First-principles data

| Compound | Space group | Functional | Bulk modulus [GPa] |
|---|---|---|---|
| MgGeNAs | No. 156 | MACE-MPA-0 (machine-learned potential) | 81 |